hydroxylated monoclinic HfO2(-111), with 2.3 terminal OH and 2.3 bridging OH per nm², C atom (in C12H15HfO; bonded to H, 2 C and Hf; one of 8 alike) of the adsorbed product of the step O-Hf(MeCp)2(OMe)* + H2O → O-Hf(MeCp)2(OH)* + MeOH (earlier: Hf(MeCp)2Me(OMe) binds at O-H and loses Me as CH4), coverage 0.76 per nm² | r²SCAN ΔSCF on r²SCAN+rVV10 geometries (remark: not checked against measurements; the product may have lower forms) | core-level C 1s binding-energy shift (relative to C bonded to H, 2 C and Hf in gaseous Hf(MeCp)2Me(OMe), a mean over 4 such atoms): -0.05 eV | initial-state part of the C 1s shift (relative to C bonded to H, 2 C and Hf in gaseous Hf(MeCp)2Me(OMe), a mean over 4 such atoms): 0.82 eV | final-state (screening) part of the C 1s shift (relative to C bonded to H, 2 C and Hf in gaseous Hf(MeCp)2Me(OMe), a mean over 4 such atoms): -0.87 eV
hydroxylated (101) face of α-cristobalite SiO<sub>2</sub> with 4.9 OH nm⁻² present as single silanols, band of the O-H stretch of OH bonded to Si (one mode per cell) at the reacting site after the step In-O-H* + HfCl4 → In-O-HfCl3* + HCl (earlier: InMe3 binds at O-H and loses Me as CH4, then H2O replaces the grafted group's Me with OH, releasing CH4 (twice)), cell area 1.6 nm² | rev-vdW-DF2 (remark: such values missed their lab check in r2SCAN+rVV10; the product may have lower forms) | ν̃_harm: 3694 cm-1
amorphous indium-zinc oxide (5:1 In:Zn), In atom (bonded to 5 O; to 6 O without the defect; 2.26 Å from the defect) at an O vacancy (charge +2; the missing O was bonded to 3 In and 1 Zn; nearest metals Zn at 1.3 Å, In at 2.3 Å, In at 2.4 Å, In at 2.9 Å and Zn at 3.2 Å) | HSE06 on r²SCAN geometries (remark: such values missed their lab check, which had only other elements; a learned potential made the glass; includes a lasting rearrangement of the glass) | ¹¹⁵In quadrupolar coupling constant C_Q: 203 MHz
amorphous indium-zinc oxide (1:1 In:Zn), Zn atom (with a share of the trapped electrons; neighbours O at 1.98 and 1.98 Å; H at 1.67 Å; nearest metal In at 2.57 Å; 1.53 Å from the defect) at an O vacancy with one H 2.0 Å away (charge -1; as H on metal; the missing O was bonded to 3 In and 1 Zn; the metals nearest to the vacant site are Zn at 1.5 Å, In at 2.0 Å, In at 2.3 Å, In at 2.8 Å and In at 3.0 Å) | LAK ΔSCF on r²SCAN geometries (remark: not checked against measurements; a learned potential made the glass; it may ionize in a larger cell; metals trap two of the electrons, and in HSE06 such forms are almost never as stable as charge +1; without the cell's charged background, about 0.2 eV higher per unit of positive charge) | ΔE<sub>B</sub>(Zn 2p) with respect to the pristine-film Zn average: 0.29 eV
rearranged form of bare C54-TiSi<sub>2</sub>(001), after adsorbing 11.5 F per nm², removal of one surface atom as SiF4(g), 1.57 nm² surface cell | RPBE//r²SCAN+rVV10 (remark: not checked against measurements; a rebuilt layer, which a real surface needn't reach; an upper bound) | E<sub>rem</sub>, lowest value among the sites found, any ligands sourced from the surface: -0.48 eV
amorphous 2:1:3 indium-gallium-zinc oxide, O atom (bonded to 1 In, 1 Ga and 1 Zn; 2.93 Å from the defect) at interstitial H (charge -1; as H on metal; nearest metals Zn at 1.6 Å, Zn at 1.7 Å, Ga at 2.5 Å, Zn at 2.5 Å and Ga at 3.0 Å) | DFT (r2SCAN) (remark: not checked against measurements; a learned potential made the glass; usually not the lowest form at this charge; without the cell's charged background, about 0.2 eV higher per unit of positive charge; with the core hole its sign may differ) | O 1s XPS binding energy shift (initial-state approximation) referenced to the mean of all O sites in the defect-free film: -0.17 eV | O 1s binding energy shift in the initial-state approximation, relative to the same atom without the defect: 0.01 eV
ruthenium (Ru) [Fm-3m], compression ∥ [110], all other σ<sub>ij</sub> = 0 | DFT (r2SCAN) | interatomic distance of the Ru-Ru neighbours stretched most by the load at 0% strain in compression: 2.676 Å | interatomic distance of the Ru-Ru neighbours stretched most by the load at 0.8% strain in compression: 2.676 Å | interatomic distance of the Ru-Ru neighbours stretched most by the load at 2% strain in compression: 2.676 Å | interatomic distance of the Ru-Ru neighbours stretched most by the load at 4% strain in compression: 2.679 Å | interatomic distance of the Ru-Ru neighbours stretched most by the load at 6% strain in compression: 2.681 Å
F_i near the a-Al<sub>2</sub>O<sub>3</sub>/a-InGaZn<sub>4</sub>O<sub>7</sub> interface, in InGaZn<sub>4</sub>O<sub>7</sub> (amorphous), d = 7.0 Å from interface 1, bonded neighbours 1 In + 1 Zn and 1 In + 1 Zn in charge states +1 and -1, respectively | hybrid DFT (HSE06) (remark: one site in one model; a metastable level; the glass itself may hold the carrier; involves a charge at which the stack's own anions bond to each other; this method missed its lab check; includes rebonding) | ΔQ (+1/0): 6.8 amu^½ Å
formation of N(CH<sub>3</sub>)<sub>2</sub>* and SiH<sub>3</sub>* from SiH<sub>3</sub>N(CH<sub>3</sub>)<sub>2</sub>* on the Si-terminated (10-12) face of NbSi<sub>2</sub> precoated with silicon at 13.7 at./nm², surface cell area 1.53 nm² | RPBE//rev-vdW-DF2 (remark: the layer has a lower arrangement that the search missed; the surface itself rearranges; it binds differently on the clean surface) | transition-state destabilisation relative to the clean surface, both energies referenced to the gas (positive = less stable): 0.80 eV
oxygen vacancy in amorphous indium–lanthanum oxide (In:La atomic ratio 5:1), averaged over 3 sites having 4 In about the O site, Fermi energy at the conduction band edge, with respect to ½O<sub>2</sub> | hybrid DFT (HSE06) (remark: a learned potential made the glass; not checked against measurements) | energy of formation for charge state +2: 2.72 eV
θ-alumina [C2/m], diffusion of Al-site Sc via Al vacancies, path: the lowest for long-range travel along one line, charge -3 | DFT (r2SCAN) (remark: a rival form or path lies close; not checked against measurements) | lowest eigenvalue of the saddle-point elastic dipole tensor relative to the orientation-averaged ground state (positive for lattice expansion): -13.8 eV | ΔP<sub>2</sub> (ΔP<sub>1</sub> ≤ ΔP<sub>2</sub> ≤ ΔP<sub>3</sub>), principal values of the saddle-point elastic dipole minus the orientation-averaged ground-state dipole, positive = expansive: 8.2 eV | largest eigenvalue of ΔP<sub>ij</sub> = P<sub>ij</sub>(saddle) − ⟨P<sub>ij</sub>(ground state)⟩ averaged over orientations (positive for lattice expansion): 10.2 eV
clean, 2×1-reconstructed (001) face of silicon, band of the antisymmetric Si-Cl stretch of Cl bonded to Si (one mode per cell) at the reacting site after the step SiCl2(g) → SiCl2* (at neighbouring atoms of two dimers in one row (bare Ge and bare Ge)), cell area 2.4 nm² | DFT (PBEsol) (remark: the product may have lower forms) | ν̃_harm: 539 cm-1
product complex of the gas-phase ligand exchange Cu(acac)2 + AlI3 → Cu(acac)I + Al(acac)I2, doublet; acac: acetylacetonate | ωB97X-D3(BJ) | Al–O distance (bond formed in the reaction): 1.79 Å | Al-O Mayer bond order (bond formed by the reaction): 1.70
reaction AlH3(N(CH3)3)* → AlH2(N(CH3)3)* + H* on Al/Ni-terminated NiAl(110) precovered with 3.0 Me-amd per nm², 1.64 nm² cell, Me-amd: N,N'-dimethylacetamidinate | optB88-vdW//rev-vdW-DF2 (remark: the same calculation in rev-vdW-DF2 missed its lab check on clean surfaces' barriers; getting through the layer probably has a higher barrier) | activation barrier relative to the adsorbed reactant: 0.40 eV | E<sub>TS</sub> relative to the gas-phase reactant: -0.18 eV
4H-silicon carbide, defect pair of a F-on-C substitution and a vanadium-on-Si substitution, 4H polytype, charge +3, spin 1/2, on the quasi-cubic site of C and the quasi-cubic site of Si, about C1 symmetry, nucleus: C with 3 Si at 1.86 to 1.89 Å and 1 V at 1.91 Å, 1.91 Å from the atom with the most spin | r²SCAN on HSE06 geometries (remark: in a test radical the isotropic part was over 25% off the all-electron value) | ¹³C isotropic hyperfine parameter a<sub>iso</sub>: -13.8 MHz | dipolar ¹³C hyperfine coupling constant T (A∥ = a<sub>iso</sub> + 2T): 1.72 MHz
aqueous oxidation of the Si-Ge bond of Si(OH)-Ge at a corner of a ten-atom cage cut from silicon and capped with H, as on a (111) face, with Si elsewhere (a cluster model of SiGe) by peracetic acid, explicit solvation by 3 extra waters, 1 molar etchant, oxidation in more than one elementary step | ωB97M-V/SMD//B3LYP-D4 (remark: this method missed its lab check; ωB97M-V's barriers for Ge and SiGe are far above those from measured etch rates) | in vacuo electronic energy contribution to the free energy of activation at 25 °C: 17.1 kJ/mol | continuum solvation contribution to the Gibbs energy of activation at 25 °C: 6.2 kJ/mol | ΔZPVE term in ΔG‡ (25 °C): 4.0 kJ/mol | thermal correction to ΔH‡ at 25 °C (ZPE not included): -2.2 kJ/mol | ΔG‡ − ΔH‡ at 25 °C (entropic term, −TΔS‡): 62.9 kJ/mol
AlMe2Cl adsorbed on fluorinated rutile SnO2(110), with 4.7 terminal F and 4.7 bridging F per nm², coverage 0.78 per nm², reacted: its Al on 2 F, rearranged, and in the adsorbate 1 Al-C bond opened and 1 C-C bond formed | RPBE-D3//r²SCAN+rVV10 (remark: not checked against measurements; electrons probably enter the slab's conduction band, so it's sensitive to the cell and method; depends on the slab's thickness) | reactive adsorption energy (against half a free [AlMe2Cl]2 molecule): -2.97 eV
the aqueous cleavage of the Ge-O bond of Ge(OH)3-OSiH3 (a cluster model of SiGe's oxide) by HF, 4 further explicit waters, etchant at 1 mol/L, associative path | r²SCAN-D4/SMD//B3LYP-D4 (remark: this method missed its lab check; the change with temperature is unreliable) | log₁₀(k<sub>TST</sub>/s⁻¹) per bond (80 °C, [etchant] = 1 M): 6.8
amorphous gallium-zinc oxide (5:1 Ga:Zn), Ga atom (bonded to 4 O; 2.85 Å from the defect) at interstitial H (charge -1; as H on metal; nearest metals Zn at 1.6 Å, Ga at 1.8 Å, Ga at 2.7 Å, Ga at 2.8 Å and Ga at 2.8 Å) | HSE06 on r²SCAN geometries (remark: such values missed their lab check; a learned potential made the glass; usually not the lowest form at this charge) | C_Q (e²qQ/h) of ⁷¹Ga: 25.2 MHz
Si DB backed by three Si atoms near the Si(001)/HfSiO<sub>4</sub> interface, 0.6 Å into the Si from interface 1, the upper (001) face of Si against HfSiO4, total charge 0, reaction: among the atoms of Si• + HCl, a step that breaks Cl-H and forms Si-H | DFT (r2SCAN) (remark: one path at one site in one model; a more direct path may be much lower; not checked against measurements) | E<sub>a</sub>,fwd: 0.08 eV
amorphous indium-gallium oxide (1:5 In:Ga), O atom (bonded to 1 In and 2 Ga; 3.15 Å from the defect) at an O vacancy holding one H (charge +1; as H on metal; the missing O was bonded to 1 In and 2 Ga; nearest metals Ga at 1.9 Å, Ga at 2.1 Å, In at 2.2 Å, Ga at 3.6 Å and Ga at 3.6 Å) | DFT (r2SCAN) (remark: such values missed their lab check; a learned potential made the glass; the sign means little, as η is near 1) | ¹⁷O quadrupole coupling constant (C_Q): -5.49 MHz | quadrupolar asymmetry parameter η<sub>Q</sub>: 0.98
gas-phase protolysis MnCp2 + CH3C(O)OH → Mn(CH3C(O)O)Cp + CpH | ωB97X-D3(BJ) | r(Mn–O) for the bond formed in the first product: 2.13 Å | Mayer's bond order for the new manganese-oxygen bond in the first-listed product: 0.91 | partial atomic charge (Hirshfeld) on Mn in product 1: 0.46 e | H-C distance (new bond, second product): 1.11 Å | Mayer bond order of the new H-C bond in the second product: 0.92
Rh-doped Ir(100) (one substitutional dopant, site 1.8 Å below the surface) | rev-vdW-DF2 (remark: this method missed its lab check on pure metals; the real surface reconstructs, unlike this one) | formation energy of substitutional Rh on the Ir site (referenced to the elemental solids): -0.06 eV | E<sub>seg</sub> (vs. equivalent site 3.8 Å deep, negative when this site is preferred): 0.03 eV
adsorbate-free Mo(110), band of the symmetric Mo-Si stretch of SiH bonded to four Mo (one mode per cell) at the reacting site after the step SiH2* → SiH* + H* (earlier: SiH4 dissociates at its bond to H, then the fragment gives H to the face), cell area 1.1 nm² | DFT (PBEsol) (remark: such values missed their lab check in r2SCAN+rVV10; the product may have lower forms) | ν̃_harm: 394 cm-1
Hf(NMe2)4 adsorbed on β-Si3N4(0001) with 6.0 Si-H and 6.0 NH per nm², coverage 0.67 per nm², intact | ωB97M-V//r²SCAN+rVV10 (remark: not checked against measurements) | adsorption energy, negative when adsorption is favourable: -1.02 eV
atom of molybdenum replacing nickel at the coincidence interface joining the (110) face of NiAl to the (0001) face of ruthenium, A = 0.93 nm² per solute, coincidence lattice of 8:15 surface meshes, azimuthal rotation 30°, Ru strained by -0.2% and -2.2% | RPBE (remark: the same calculation in r2SCAN missed its lab check; an idealized interface, with no sites tried inside the Ru; the conductor would break within itself first) | Rice-Wang strengthening energy per solute atom (positive = strengthening, negative = embrittling), solute remaining on the Ru surface: 1.09 eV
Aurivillius-phase SrBi2Ta2O9 [Cmc21], W on Sr's site | r²SCAN with HSE06 band edges (remark: spin-orbit coupling matters here, and is left out; less sure for a partly filled d or f shell; the host's gap is unsure) | transition level ε(1+/0) measured from the VBM: 3.74 eV | transition level ε(1+/0) measured down from the CBM: 0.03 eV
the reaction CH3N* → CH2N* + H* on Al/Cu-terminated θ-CuAl2(101) | RPBE//rev-vdW-DF2 (remark: not checked against measurements) | reaction energy at infinite separation of the adsorbed species: 0.98 eV
iridium oxide (IrO<sub>2</sub>) [P4<sub>2</sub>/mnm], Ge<sub>i</sub> defect | PBEsol on r²SCAN geometries (remark: not checked against measurements; it pushes an atom of Ir off its site) | solution energy of Ge relative to bulk Ge: 3.44 eV
model 3 of the SiO<sub>2</sub>/Si(001) interface, O atom (bonded to 2 Si at 1.62 to 1.63 Å with an angle of 146°; 2.3 Å from the defect's centre; 4.5 Å into the amorphous SiO2 from the interface) at an O vacancy (charge 0; 5.6 Å into the amorphous SiO2 from the interface) in a stack | PBEsol ΔSCF on HSE06 geometries (remark: atoms' shifts narrowly missed their lab check; one small model of the interface) | ΔE<sub>B</sub>(O 1s) referenced to the average line position inside the a-SiO<sub>2</sub> layer without the defect: -0.33 eV | O 1s core-level shift in the initial-state approximation, relative to the average for atoms inside the amorphous SiO<sub>2</sub> in the absence of the defect: 0.03 eV | O 1s CLS, screening part (ref. mean line inside defect-free a-SiO<sub>2</sub>): -0.36 eV
hydroxylated anatase-phase TiO<sub>2</sub> (001), terminal OH site density 4.7 per nm², reaction O-Ti(OiPr)3* → O-TiH(OiPr)2* + Me2C=O (β-hydride elimination; following O-H* + Ti(OiPr)4 → O-Ti(OiPr)3* + iPrOH; the grafted Ti is bonded to one O and one OH of the surface), 1.28 nm² surface cell | r²SCAN+rVV10 (remark: the saddle may be that of another motion) | ΔZPE‡: -0.16 eV
amorphous gallium-zinc oxide (1:5 Ga:Zn), Zn atom (bonded to 5 O; 3.44 Å from the defect) at an O vacancy (charge 0; the missing O was bonded to 1 Ga and 3 Zn; nearest metals Ga at 1.4 Å, Zn at 1.7 Å, Zn at 2.0 Å, Zn at 2.3 Å and Zn at 3.4 Å) | DFT (r2SCAN) (remark: such values missed their lab check; a learned potential made the glass) | ⁶⁷Zn quadrupolar coupling constant C_Q: -11.4 MHz | quadrupolar asymmetry parameter η<sub>Q</sub>: 0.56